Calculated properties

trimethylsilylated amorphous SiO$_{2}$ (2.1 OSiMe3 and 2.1 OH per nm²), recoil ejection of Si(CH3)3 from the surface, 11.59 eV of recoil energy imparted along the outward normal to the entire Si(CH$_{3}$)$_{3}$ moiety, attached via 1 Si–O bond with its Si lying 2.09 Å beneath the topmost atom, 1.45 nm² simulation cell, 0 K, single run
functional: r2SCAN molecular dynamics
remark: a learned potential made the glass
kinetic energy of the Si(CH3)3 along the normal (at 10.3 fs): 9.85 eV
kinetic energy of the Si(CH3)3 along the normal (at 20.8 fs): 7.76 eV
kinetic energy of the Si(CH3)3 along the normal (at 31.3 fs): 6.09 eV
kinetic energy of the Si(CH3)3 along the normal (at 44.8 fs): 4.48 eV
kinetic energy of the Si(CH3)3 along the normal (at 61.3 fs): 3.02 eV
kinetic energy of the Si(CH3)3 along the normal (at 80.8 fs): 1.98 eV